Computed values

Ba2Sb (barium antimonide) in I4/mmm by r2SCAN+rVV10 => solar absorptance αs (flat surface) 68 %, plasmonic FOM (−Re ε/Im ε) at 633 nm 0.00, reflectance R at λ = 633 nm 33 %, visible light transmittance of a film 10 nm thick 40 %, difference in %R between polarizations (λ = 633 nm) 7 points, second-highest principal plasma energy divided by the highest 1
Hf2SnN MAX phase by r2SCAN+rVV10 => solar absorptance αs (flat surface) 38 %, plasmonic FOM (−Re ε/Im ε) at 633 nm 0.00, reflectance R at λ = 633 nm 50 %
Au-Ga compound AuGa in P2_13 by DFT-r2SCAN => solar absorptance αs (flat surface) 15 %, plasmonic FOM (−Re ε/Im ε) at 633 nm 1.15, reflectance R at λ = 633 nm 81 %, visible light transmittance of a film 10 nm thick 14 %, difference in %R between polarizations (λ = 633 nm) 0 points, second-highest principal plasma energy divided by the highest 1
Li-Cd-Bi compound Li5Cd2Bi5 in P4mm by r2SCAN+rVV10 => solar absorptance αs (flat surface) 20 %, plasmonic FOM (−Re ε/Im ε) at 633 nm 3.04, reflectance R at λ = 633 nm 77 %, visible light transmittance of a film 10 nm thick 42 %, difference in %R between polarizations (λ = 633 nm) 50 points
Th2O2Te in I4/mmm by r2SCAN+rVV10 => solar absorptance αs (flat surface) 67 %, plasmonic FOM (−Re ε/Im ε) at 633 nm 0.00, reflectance R at λ = 633 nm 22 %, visible light transmittance of a film 10 nm thick 77 %, difference in %R between polarizations (λ = 633 nm) 6 points, second-highest principal plasma energy divided by the highest 1
Li-Mg-In compound LiMgIn2 in P4/mmm by DFT-r2SCAN => solar absorptance αs (flat surface) 19 %, plasmonic FOM (−Re ε/Im ε) at 250 nm 3.47, reflectance R at λ = 250 nm 82 %, visible light transmittance of a film 10 nm thick 29 %, difference in %R between polarizations (λ = 250 nm) 8 points, second-highest principal plasma energy divided by the highest 1
FeB-type YPt by DFT-r2SCAN => solar absorptance αs (flat surface) 45 %, plasmonic FOM (−Re ε/Im ε) at 633 nm 0.00, reflectance R at λ = 633 nm 42 %, visible light transmittance of a film 10 nm thick 33 %, difference in %R between polarizations (λ = 633 nm) 10 points, second-highest principal plasma energy divided by the highest 0.94
YThSbTe in P4/mmm by DFT-r2SCAN => solar absorptance αs (flat surface) 54 %, plasmonic FOM (−Re ε/Im ε) at 800 nm 0.36, reflectance R at λ = 800 nm 41 %, visible light transmittance of a film 10 nm thick 61 %
Ca2Zn6Ge3 (calcium zinc germanide) in P-62m by DFT-r2SCAN => solar absorptance αs (flat surface) 49 %, plasmonic FOM (−Re ε/Im ε) at 633 nm 0.00, reflectance R at λ = 633 nm 48 %, visible light transmittance of a film 10 nm thick 17 %, difference in %R between polarizations (λ = 633 nm) 7 points
Ca-Pd-Ga compound Ca2Pd2Ga in C2/c by DFT-r2SCAN => solar absorptance αs (flat surface) 37 %, plasmonic FOM (−Re ε/Im ε) at 633 nm 0.49, reflectance R at λ = 633 nm 63 %, visible light transmittance of a film 10 nm thick 35 %
NaTa2Nb2O6 (sodium tantalum niobium oxide) in P4/mmm by r2SCAN+rVV10 => solar absorptance αs (flat surface) 62 %, plasmonic FOM (−Re ε/Im ε) at 633 nm 0.00, reflectance R at λ = 633 nm 35 %
Sr-Hg-Pb compound SrHgPb in P6_3/mmc by DFT-r2SCAN => solar absorptance αs (flat surface) 40 %, plasmonic FOM (−Re ε/Im ε) at 300 nm 0.28, reflectance R at λ = 300 nm 39 %, visible light transmittance of a film 10 nm thick 24 %, difference in %R between polarizations (λ = 300 nm) 37 points, second-highest principal plasma energy divided by the highest 1